Simulation summary

Crystal; Space group; System; Method; Remark; Result
intermetallic Fe2Pt2Ni3; I4/mmm, tetragonal; Zn-on-Pt substitution (Zn_Pt), 1/10 substitution; PBEsol+DMFT; -; "largest lasting moment of a d shell in the paramagnet 2.336 μB; largest instantaneous moment of a d shell 2.678 μB"
Cr3Fe3GeAs2; P-62m; (10-10) surface, 15.3 Å film; PBEsol+DMFT; -; "largest lasting moment of a d shell in the paramagnet 3.726 μB; largest instantaneous moment of a d shell 3.921 μB"
intermetallic TiFe2Al; P4/mmm, tetragonal; Cd-on-Al substitution (Cd_Al), 12.5% Cd-doped; PBEsol+DMFT; -; "largest lasting moment of a d shell in the paramagnet 0.468 μB; largest instantaneous moment of a d shell 1.736 μB"
hexagonal tricobalt nitride; -; Se-on-N substitution (Se_N), 1/6 substitution; PBEsol+DMFT; -; "largest lasting moment of a d shell in the paramagnet 0.558 μB; largest instantaneous moment of a d shell 1.567 μB"
marcasite-type NiSe2; Pnnm; -; PBEsol+DMFT; -; "largest lasting moment of a d shell in the paramagnet 0.248 μB; largest instantaneous moment of a d shell 1.085 μB; mass enhancement of the quasiparticles 1.478"
HfTi5Nb2N8; I4/mmm; Fe substituting for Ti (site 1 of 2), 20% Fe; PBEsol+DMFT; -; "largest lasting moment of a d shell in the paramagnet 2.436 μB; largest instantaneous moment of a d shell 2.659 μB"
intermetallic Al3NiPt; P3m1, trigonal; -; PBEsol+DMFT; -; "largest lasting moment of a d shell in the paramagnet 0.014 μB; largest instantaneous moment of a d shell 0.946 μB; mass enhancement of the quasiparticles 1.052"
Co3NiAu2Cu2N2; Fmmm; -; PBEsol+DMFT; -; "largest lasting moment of a d shell in the paramagnet 1.118 μB; largest instantaneous moment of a d shell 1.644 μB; mass enhancement of the quasiparticles 3.827"
titanium vanadium niobium oxide (TiV2NbO8); Pm, monoclinic; -; PBEsol+DMFT; -; "largest lasting moment of a d shell in the paramagnet 1.647 μB; largest instantaneous moment of a d shell 2.095 μB"
monoclinic Y₂C₃N₆; C2/m; substitutional manganese on the yttrium site, 1-in-6 replacement; PBEsol+DMFT; -; "largest lasting moment of a d shell in the paramagnet 4.043 μB; largest instantaneous moment of a d shell 4.133 μB"
intermetallic RuCo3Ni3; I4mm, tetragonal; -; PBEsol+DMFT; -; "largest lasting moment of a d shell in the paramagnet 1.180 μB; largest instantaneous moment of a d shell 1.706 μB; mass enhancement of the quasiparticles 2.443"
nickel oxide (Ni5O8); R-3m, rhombohedral; -; PBEsol+DMFT; -; "largest lasting moment of a d shell in the paramagnet 1.839 μB; largest instantaneous moment of a d shell 1.892 μB"
niobium tungsten boride (NbW2B6); R-3m, rhombohedral; -; PBEsol+DMFT; -; "largest lasting moment of a d shell in the paramagnet 0.000 μB; largest instantaneous moment of a d shell 1.672 μB; mass enhancement of the quasiparticles 1.021"
yttrium chromium carbide (Y2Cr2C3); C2/m, monoclinic; -; PBEsol+DMFT; -; "largest lasting moment of a d shell in the paramagnet 0.249 μB; largest instantaneous moment of a d shell 1.871 μB; mass enhancement of the quasiparticles 1.186"
MgY3Ir2RhZn2; Amm2, orthorhombic; (010)-oriented surface, thickness t = 6.2 Å; PBEsol+DMFT; -; "largest lasting moment of a d shell in the paramagnet 0.031 μB; largest instantaneous moment of a d shell 1.026 μB; mass enhancement of the quasiparticles 1.010"
manganese iron germanide (MnFeGe); Pnma, orthorhombic; -; PBEsol+DMFT; -; "largest lasting moment of a d shell in the paramagnet 2.939 μB; largest instantaneous moment of a d shell 3.225 μB"
B2 CoGa; Pm-3m; Na substituting for Co, 1 in 16; PBEsol+DMFT; -; "largest lasting moment of a d shell in the paramagnet 0.254 μB; largest instantaneous moment of a d shell 1.389 μB"
intermetallic Ta2MnFe; P4/mmm, tetragonal; (110)-oriented surface, thickness t = 6.4 Å; PBEsol+DMFT; -; "largest lasting moment of a d shell in the paramagnet 1.376 μB; largest instantaneous moment of a d shell 2.369 μB; mass enhancement of the quasiparticles 1.930"
MgNiP; P4/nmm; Al substituting for Mg, 1 in 16; PBEsol+DMFT; -; "largest lasting moment of a d shell in the paramagnet 0.082 μB; largest instantaneous moment of a d shell 0.949 μB"
hafnium niobium vanadium nitride (HfNb3V2N6); P3m1, trigonal; Zr-on-Hf substitution (Zr_Hf), 1/4 substitution; PBEsol+DMFT; -; "largest lasting moment of a d shell in the paramagnet 0.157 μB; largest instantaneous moment of a d shell 1.719 μB"
beryllium nickel oxide (Be6NiO8); Fm-3m, cubic; -; PBEsol+DMFT; -; "largest lasting moment of a d shell in the paramagnet 0.044 μB; largest instantaneous moment of a d shell 1.141 μB"
potassium sodium titanium fluoride (KNaTiF6); P312, trigonal; neutral interstitial Cu atom (Cu_i), calculated in a cell of 27 atoms; PBEsol+DMFT; -; "largest lasting moment of a d shell in the paramagnet 0.964 μB; largest instantaneous moment of a d shell 1.288 μB"
MoCo3; Pmmn; -; PBEsol+DMFT; -; "largest lasting moment of a d shell in the paramagnet 0.399 μB; largest instantaneous moment of a d shell 1.770 μB; mass enhancement of the quasiparticles 1.603"
intermetallic MoPt2Cu; P4/mmm, tetragonal; (110)-oriented surface, thickness t = 5.8 Å; PBEsol+DMFT; -; "largest lasting moment of a d shell in the paramagnet 0.278 μB; largest instantaneous moment of a d shell 1.845 μB; mass enhancement of the quasiparticles 1.098"
intermetallic TiFe4In; F-43m, cubic; neutral Ti vacancy (V_Ti), calculated in a cell of 24 atoms; PBEsol+DMFT; -; "largest lasting moment of a d shell in the paramagnet 1.573 μB; largest instantaneous moment of a d shell 2.260 μB"
FeSi-type ruthenium monosilicide; -; Pd-on-Si substitution (Pd_Si), 25% Pd-doped; PBEsol+DMFT; -; "largest lasting moment of a d shell in the paramagnet 0.180 μB; largest instantaneous moment of a d shell 1.495 μB"
WCoNi2; I4/mmm; (100) surface, 3.5 Å film; PBEsol+DMFT; -; "largest lasting moment of a d shell in the paramagnet 0.422 μB; largest instantaneous moment of a d shell 1.529 μB; mass enhancement of the quasiparticles 1.525"
NiGa2O4; Imma; P substituting for O (next to 3 Ga and 1 Ni), 1 in 16; PBEsol+DMFT; not the ground state; "largest lasting moment of a d shell in the paramagnet 1.882 μB; largest instantaneous moment of a d shell 1.914 μB"
intermetallic Fe7Co5Ni2; P4/mmm, tetragonal; Pt-on-Fe substitution (Pt_Fe) (site 4 of 4), 14.3% Pt-doped; PBEsol+DMFT; -; "largest lasting moment of a d shell in the paramagnet 2.496 μB; largest instantaneous moment of a d shell 2.725 μB"
Ir2CoAl4; R-3m; -; PBEsol+DMFT; -; "largest lasting moment of a d shell in the paramagnet 0.258 μB; largest instantaneous moment of a d shell 1.375 μB; mass enhancement of the quasiparticles 1.218"
Co2AgCu3; P3m1; -; PBEsol+DMFT; -; "largest lasting moment of a d shell in the paramagnet 0.918 μB; largest instantaneous moment of a d shell 1.655 μB"
potassium lanthanum manganese oxide (KLa2MnO5); Immm, orthorhombic; -; PBEsol+DMFT; -; "largest lasting moment of a d shell in the paramagnet 3.890 μB; largest instantaneous moment of a d shell 3.986 μB"